{"formula": "AlHf6Sn", "sg": "P4/mmm, #123", "xc": "r2SCAN meta-GGA", "Sn 5p orbital occupancy per atom": 3.0, "barycentre of the filled part of the Sn 5p band referenced to the Fermi energy [eV]": -3.36}
{"formula": "ordered Rb1.5K0.5NaBi", "sg": "P3m1, #156", "xc": "r2SCAN+rVV10", "me* [mₑ]": 0.11}
{"formula": "In4La3Si", "sg": "I4/mcm, #140", "xc": "r2SCAN meta-GGA", "intraband plasma frequency [eV]": 2.20, "Fermi velocity vF (rms) [×10⁵ m/s]": 2.72, "electrical resistivity times electron MFP [×10⁻¹⁶ Ω m²]": 31.5, "lowest plasma frequency ωp [eV]": 2.19, "maximum plasma frequency [eV]": 2.21, "resistivity scaling figure of merit ρλ for the best axis [×10⁻¹⁶ Ω m²]": 31.4}
{"formula": "ZnGa2Te3Se", "sg": "P1", "xc": "r2SCAN+rVV10 shifted to the HSE06 gap", "calculated absorption onset relative to the band gap [eV]": 0.28, "E_onset (direct absorption, α = 10/μm) [eV]": 2.68, "direct absorption coefficient at 589 nm [per μm]": 1.0, "ideal solar conversion efficiency of a 0.5 micron thick PV cell without phonon-assisted absorption [%]": 17.4}
{"formula": "Ag3Bi4Y3", "sg": "I-43d, #220", "xc": "r2SCAN shifted to the HSE06 gap+SOC", "direct absorption coefficient at 589 nm [per μm]": 65, "ideal solar conversion efficiency of a 0.5 micron thick PV cell without phonon-assisted absorption [%]": 17.9}
{"formula": "Br6In5Na", "sg": "C2/m, #12", "xc": "r2SCAN+rVV10", "mean Bader charge on sodium atoms [e]": 0.87, "mean Bader charge on indium atoms [e]": 0.69, "mean Bader charge on bromine atoms [e]": -0.72}
{"formula": "Ga3ITe3", "sg": "Pnma, #62", "xc": "r2SCAN+rVV10 shifted to the HSE06 gap", "calculated absorption onset relative to the band gap [eV]": 0.36, "E_onset (direct absorption, α = 10/μm) [eV]": 3.04, "direct absorption coefficient at 589 nm [per μm]": 0.00, "ideal solar conversion efficiency of a 0.5 micron thick PV cell without phonon-assisted absorption [%]": 13.4}
{"formula": "Ga3Ge2La3Rh", "sg": "P-62m, #189", "xc": "r2SCAN meta-GGA", "partial DOS of La 5d states at EF per eV and La atom": 0.50, "partial DOS of La 4f states at EF per eV and La atom": 0.058, "partial DOS of Rh 4d states at EF per eV and Rh atom": 0.60, "partial DOS of Ga 4s states at EF per eV and Ga atom": 0.093, "partial DOS of Ga 4p states at EF per eV and Ga atom": 0.24, "partial DOS of Ge 4s states at EF per eV and Ge atom": 0.047}
{"formula": "S6Sr2UV", "sg": "P-1, #2", "xc": "r2SCAN meta-GGA", "me* [mₑ]": 2.00}
{"formula": "C10H8O5", "sg": "P-1", "xc": "r2SCAN+rVV10", "elastic stiffness constant C11 [GPa]": 19.5, "elastic stiffness constant C12 [GPa]": 6.8, "elastic stiffness constant C13 [GPa]": 11.1, "elastic stiffness constant C22 [GPa]": 78.9, "elastic stiffness constant C23 [GPa]": 10.8, "elastic stiffness constant C33 [GPa]": 28.1}
{"formula": "Cl4CuKPb", "sg": "P2_1/m, #11", "xc": "r2SCAN+rVV10", "mean Bader charge on potassium atoms [e]": 0.87, "mean Bader charge on lead atoms [e]": 1.31, "mean Bader charge on copper atoms [e]": 0.61, "mean Bader charge on chlorine atoms [e]": -0.70}
{"formula": "AuSn4Zn2", "sg": "R-3m, #166", "xc": "r2SCAN meta-GGA", "heat of formation [eV per atom]": 0.04}
{"formula": "AgBr5Rb2Sn", "sg": "Cmc2_1, #36", "xc": "r2SCAN+rVV10", "mean Bader charge on rubidium atoms [e]": 0.84, "mean Bader charge on silver atoms [e]": 0.46, "mean Bader charge on tin atoms [e]": 1.19, "mean Bader charge on bromine atoms [e]": -0.67}
{"formula": "Cu2La3O8Y", "sg": "P4mm, #99", "xc": "r2SCAN meta-GGA", "bulk modulus K [GPa]": 144}
{"formula": "ordered Cr2Ga0.5Al0.5C", "sg": "P-6m2, #187", "xc": "r2SCAN meta-GGA", "worst-axis ρ0λ [×10⁻¹⁶ Ω m²]": 39.6}
{"formula": "Mo6VW3", "sg": "P2_1/m, #11", "xc": "r2SCAN meta-GGA", "shortest V–Mo bond length [Å]": 2.68, "nearest-neighbour Mo–Mo distance [Å]": 2.70, "shortest W–Mo bond length [Å]": 2.70}
{"formula": "Ca3Ge2In3Ni", "sg": "P-62m, #189", "xc": "r2SCAN meta-GGA", "absorption cross section per particle volume (C_abs/V) for a small sphere immersed in water, 400 to 700 nm [μm²/μm³]": 16, "absorption cross section per particle volume (C_abs/V) for a small sphere immersed in water, 700 to 1350 nm [μm²/μm³]": 4.2}
{"formula": "NaLiRhF5", "sg": "C2/c", "xc": "r2SCAN meta-GGA", "shortest Li–F bond length [Å]": 1.82, "shortest Rh–F bond length [Å]": 1.98, "shortest Na–F bond length [Å]": 2.29}
{"formula": "BiPuS4Tl2", "sg": "P2/m, #10", "xc": "r2SCAN+rVV10", "size of the spin moment per plutonium atom with spin-orbit interaction included [μ_B]": 4.51}
{"formula": "O8Se2TbV", "sg": "P2_1/m, #11", "xc": "r2SCAN meta-GGA", "heat of formation [eV per atom]": -2.02}
{"formula": "BaPt2YZn2", "sg": "P-3m1, #164", "xc": "r2SCAN meta-GGA", "real permittivity ε′ at 633 nm": -7.6, "Im(ε) at 633 nm": 17}
{"formula": "PdSn2Y", "sg": "P4/nmm, #129", "xc": "r2SCAN meta-GGA", "real permittivity ε′ at 633 nm": 4.8, "Im(ε) at 633 nm": 19}
{"formula": "AlHfRh", "sg": "Pnma, #62", "xc": "r2SCAN meta-GGA", "partial DOS of Hf 5d states at EF per eV and Hf atom": 0.67, "partial DOS of Rh 4d states at EF per eV and Rh atom": 0.27, "partial DOS of Al 3p states at EF per eV and Al atom": 0.30}
{"formula": "Au2SiSrTe4", "sg": "I222, #23", "xc": "r2SCAN+rVV10", "electron effective mass along the b axis [mₑ]": 0.30, "electron effective mass along a [mₑ]": 0.37, "electron m* (∥ c) [mₑ]": 0.41}
{"formula": "Ba(OH)Br", "sg": "P63mc", "xc": "r2SCAN meta-GGA", "Br 4p orbital occupancy per atom": 5.8, "Br 4p-band center vs. VBM (occupied states) [eV]": -0.71}
{"formula": "C10H8Cl2N2OPb", "sg": "C2, #5", "xc": "r2SCAN+rVV10", "Pb 6p orbital occupancy per atom": 1.0, "Pb 6p-band center vs. VBM (occupied states) [eV]": -2.67, "C 2p orbital occupancy per atom": 2.8, "C 2p-band center vs. VBM (occupied states) [eV]": -5.18, "O 2p orbital occupancy per atom": 4.5, "O 2p-band center vs. VBM (occupied states) [eV]": -2.94}
{"formula": "B2La3N3Rh2", "sg": "I4/mmm, #139", "xc": "r2SCAN meta-GGA", "La 5d orbital occupancy per atom": 1.5, "barycentre of the filled part of the La 5d band referenced to the Fermi energy [eV]": -3.01, "La 4f orbital occupancy per atom": 0.2, "barycentre of the filled part of the La 4f band referenced to the Fermi energy [eV]": -2.52, "Rh 4d orbital occupancy per atom": 8.2, "barycentre of the filled part of the Rh 4d band referenced to the Fermi energy [eV]": -2.95}
{"formula": "Au3Mg2Zn2", "sg": "Cmmm, #65", "xc": "r2SCAN meta-GGA", "bare conduction-electron plasma energy Ep [eV]": 7.73, "minimum unscreened plasma energy over polarizations [eV]": 7.27, "energy of the lowest plasmon mode [eV]": 9.58, "plasmonic quality factor −ε1/ε2 at 633 nm": 1.2, "total solar absorptance of an opaque surface [%]": 18, "daylight transmission at 10 nm thickness [%]": 22}
{"formula": "CaGeIr2Ti", "sg": "I-4m2, #119", "xc": "r2SCAN meta-GGA", "Ti NQCC (absolute value) [MHz]": 1.59, "highest-frequency Ti NQR line [MHz]": 0.340, "Ge-site Vzz [×10²¹ V/m²]": 2.80, "asymmetry parameter η of the Ge EFG tensor": 0.00, "Ge NQCC (absolute value) [MHz]": 13.2, "highest-frequency Ge NQR line [MHz]": 2.21}
{"formula": "Ag2Mg5Sc4", "sg": "P2/m, #10", "xc": "r2SCAN meta-GGA", "remark": "elastically unstable", "elastic stiffness constant C46 [GPa]": -8.9}
{"formula": "AlMg2", "sg": "Cmcm, #63", "xc": "r2SCAN meta-GGA", "real permittivity ε′ at 633 nm": -36, "Im(ε) at 633 nm": 18}
{"formula": "FeLiMnO4", "sg": "Imma, #74", "xc": "r2SCAN+U shifted to the HSE06 gap", "calculated absorption onset relative to the band gap [eV]": 1.31, "E_onset (direct absorption, α = 10/μm) [eV]": 3.72, "direct absorption coefficient at 589 nm [per μm]": 0.00, "ideal solar conversion efficiency of a 0.5 micron thick PV cell without phonon-assisted absorption [%]": 0.6}